Task: estimate the scalar-relativistic ωB97M-V result for a two-atom system of uncharged Zn and Hg in free space (state: lowest found, energy reference: free atoms) (remark: not checked against measurements).
Answer: E_int at R = 2.4 Å 0.621 eV, E_int at R = 2.6 Å 0.270 eV and E_int at R = 2.8 Å 0.102 eV

Task: estimate the scalar-relativistic r2SCAN result for a two-atom system of uncharged Sr and Hg in free space (state: lowest found, energy reference: free atoms) (remark: not checked against measurements).
Answer: E_int at R = 0.35 Å 10310.4 eV, E_int at R = 0.4 Å 7112.1 eV, E_int at R = 0.45 Å 4998.0 eV, E_int at R = 0.5 Å 3554.5 eV, E_int at R = 0.6 Å 1929.5 eV and E_int at R = 0.7 Å 1130.8 eV

Task: estimate the scalar-relativistic r2SCAN result for an isolated pair of neutral Zr and Lu atoms (lowest electronic state found, relative to the separate atoms) (remark: not checked against measurements).
Answer: E_int at R = 0.35 Å 9580.2 eV, E_int at R = 0.4 Å 6560.1 eV, E_int at R = 0.45 Å 4618.8 eV, E_int at R = 0.5 Å 3281.9 eV, E_int at R = 0.6 Å 1706.5 eV and E_int at R = 0.7 Å 961.5 eV

Q: What does scalar-relativistic ωB97M-V give for a two-atom system of uncharged Zn and Sn in free space (state: lowest found, energy reference: free atoms) (remark: not checked against measurements)?
A: The E_int at R = 1.3 Å is 43.13 eV, the E_int at R = 1.4 Å is 27.98 eV, the E_int at R = 1.5 Å is 18.24 eV, the E_int at R = 1.6 Å is 11.86 eV, the E_int at R = 1.8 Å is 4.788 eV and the E_int at R = 2 Å is 1.601 eV.

Task: estimate the scalar-relativistic CCSD(T) result for a two-atom system of uncharged K and Br in free space (state: lowest found, energy reference: free atoms) (remark: not checked against measurements).
Answer: E_int at R = 0.4 Å 2394.8 eV, E_int at R = 0.45 Å 1731.2 eV, E_int at R = 0.5 Å 1249.6 eV, E_int at R = 0.6 Å 705.5 eV, E_int at R = 0.7 Å 437.6 eV and E_int at R = 0.8 Å 287.3 eV

Task: estimate the scalar-relativistic r2SCAN result for a two-atom system of uncharged Al and Rh in free space (state: lowest found, energy reference: free atoms) (remark: not checked against measurements).
Answer: E_int at R = 1.1 Å 57.68 eV, E_int at R = 1.2 Å 34.55 eV, E_int at R = 1.3 Å 20.21 eV, E_int at R = 1.4 Å 11.26 eV, E_int at R = 1.5 Å 5.604 eV and E_int at R = 1.6 Å 2.014 eV

Task: estimate the scalar-relativistic ωB97M-V result for a two-atom system of uncharged Ti and Bi in free space (state: lowest found, energy reference: free atoms) (remark: not checked against measurements).
Answer: E_int at R = 0.7 Å 784.7 eV, E_int at R = 0.8 Å 476.9 eV, E_int at R = 0.9 Å 304.1 eV and E_int at R = 1 Å 200.7 eV

Task: estimate the scalar-relativistic MP2 result for an isolated pair of neutral Ti and Ba atoms (lowest electronic state found, relative to the separate atoms) (remark: not checked against measurements; less sure, as one determinant describes the pair poorly).
Answer: E_int at R = 1.4 Å 36.10 eV, E_int at R = 1.5 Å 24.25 eV, E_int at R = 1.6 Å 16.09 eV, E_int at R = 2.2 Å 1.839 eV, E_int at R = 2.4 Å 1.329 eV and E_int at R = 2.6 Å 1.182 eV

Q: What does scalar-relativistic ωB97M-V give for a two-atom system of uncharged He and W in free space (state: lowest found, energy reference: free atoms) (remark: not checked against measurements; lacks spin-orbit coupling, which matters here)?
A: The E_int at R = 0.6 Å is 142.0 eV, the E_int at R = 0.7 Å is 84.25 eV, the E_int at R = 0.8 Å is 51.98 eV, the E_int at R = 0.9 Å is 32.81 eV, the E_int at R = 1 Å is 20.86 eV and the E_int at R = 1.1 Å is 13.10 eV.

Q: What does scalar-relativistic LDA give for a two-atom system of uncharged N and Pd in free space (state: lowest found, energy reference: free atoms) (remark: not checked against measurements)?
A: The E_int at R = 1.6 Å is -3.249 eV.

Q: What does scalar-relativistic CCSD(T) give for an isolated pair of neutral Cl and Au atoms (lowest electronic state found, relative to the separate atoms) (remark: not checked against measurements)?
A: The E_int at R = 1.8 Å is -0.126 eV and the E_int at R = 2 Å is -2.341 eV.

Q: What does scalar-relativistic r2SCAN give for a two-atom system of uncharged Ca and Ni in free space (state: lowest found, energy reference: free atoms) (remark: not checked against measurements)?
A: The E_int at R = 1.8 Å is -1.285 eV and the E_int at R = 2 Å is -1.723 eV.